single interstitial Ag atom in a-Zn$_2$SiO$_4$, energetically preferred site of each cell, arithmetic mean over cells / DFT-r2SCAN (remark: not checked against measurements; a learned potential made the glass; a charge between them is left out, as it didn't stay on the guest) / transition level above valence band (+1/-1) 2.60 eV